Q: What does DFT-r2SCAN give for monoclinic La$_{2}$Ag$_{2}$O$_{5}$ (C2/m) (at 4 GPa)?
A: The volume is 14.6 Å³ per atom.